RPA@r2SCAN gives Ta$_{3}$TiN$_{4}$ (P-6m2, #187) (remark: doubtful: it includes the strain energy of another functional's geometry) an enthalpy of formation of -1.16 eV/atom. HSE06 gives Rh$_{2}$BaAs (R-3m, #166) (remark: without LO-TO splitting) a highest phonon wavenumber at q = 0 (without LO–TO splitting) of 219 cm-1. rev-vdW-DF2 gives CoSrO$_{2}$ (P3$_{1}$21, #152) (remark: doubtful: it includes the strain energy of another functional's geometry) an enthalpy of formation of -1.86 eV/atom. PET-OMat-S (machine-learned potential) predicts that ordered GaP$_{0.8}$As$_{0.2}$ (I-4, #82) has a K$_{0}$ of 72 GPa.